Calculated properties

Within r2SCAN+rVV10 + transition-state theory with a kT/h prefactor, a regular silicon–oxygen bond near the interface of SiO₂ on the polar faces of 4H-SiC (model 3) (0.2 Å into the amorphous SiO2 from interface 1, the Si face, (0001), of 4H-SiC against SiO2, total charge 0, reaction: Si-O + H2O → Si-OH + H-O) (remark: one path at one site in one model; a route with other bond changes is lower; HSE06 and r2SCAN have different tops; r2SCAN's zero-point terms may not suit the hybrids; not checked against measurements) is found to have a base-10 logarithm of the zero-point-corrected forward rate in s⁻¹ at 125 °C of -9.3, a base-10 logarithm of the zero-point-corrected forward rate in s⁻¹ at 400 °C of 0.0, a base-10 logarithm of the reverse rate constant (s⁻¹) including zero-point energy at 125 °C of -11.6 and a base-10 logarithm of the reverse rate constant (s⁻¹) including zero-point energy at 400 °C of -1.3.

N-vacancy defect near the interface between Al₂SiO₅ and GaN(0001) (0.8 Å into the GaN from interface 2, the N face, (000-1), of GaN against Al2SiO5, total charge +2, reaction: H in the N vacancy → the vacancy + H on a nearby anion) was studied in r2SCAN + transition-state theory with a kT/h prefactor (remark: one path at one site in one model; may include a change elsewhere in the stack; not checked against measurements), where its base-10 logarithm of the zero-point-corrected forward rate in s⁻¹ at 125 °C equals -13.3, its base-10 logarithm of the zero-point-corrected forward rate in s⁻¹ at 400 °C equals -2.4, its base-10 logarithm of the reverse rate constant (s⁻¹) including zero-point energy at 125 °C equals 10.6 and its base-10 logarithm of the reverse rate constant (s⁻¹) including zero-point energy at 400 °C equals 11.8.

a Si₂Ge≡Ge• centre near the SiO₂/relaxed Si₀.₅Ge₀.₅(001) interface (1.4 Å into the Si0.5Ge0.5 from interface 1, total charge 0, reaction: Ge• + HF → Ge-F + H) was studied in RPBE + transition-state theory with a kT/h prefactor (remark: one path at one site in one model; the released atom ends up bonded, not free; not checked against measurements), where its base-10 logarithm of the zero-point-corrected forward rate in s⁻¹ at 125 °C equals -3.9, its base-10 logarithm of the zero-point-corrected forward rate in s⁻¹ at 400 °C equals 3.2, its base-10 logarithm of the reverse rate constant (s⁻¹) including zero-point energy at 125 °C equals 2.5 and its base-10 logarithm of the reverse rate constant (s⁻¹) including zero-point energy at 400 °C equals 7.0.

an unbroken Al-O bond near the interface between amorphous Al₂O₃ and a single WSe₂ layer (1.8 Å into the amorphous Al2O3 from interface 1, total charge 0, reaction: among the atoms of Al-O + HF, a step that breaks Al-O and O-H and forms Al-F and O-H) was studied in HSE06+D3(BJ) + transition-state theory with a kT/h prefactor (remark: one path at one site in one model; a more direct path may be much lower; an end point may not be fully relaxed; may include a change elsewhere in the stack; not checked against measurements), where its base-10 logarithm of the zero-point-corrected forward rate in s⁻¹ at 125 °C equals 3.3 and its base-10 logarithm of the zero-point-corrected forward rate in s⁻¹ at 400 °C equals 7.5.